* ordered Zr0.2Ti0.8Se2 (P-3m1), at 4 GPa: LDA calculated VBM–CBM gap 0.00 eV
* CdZn2SeTe2 (P3m1): r2SCAN calculated VBM–CBM gap 0.60 eV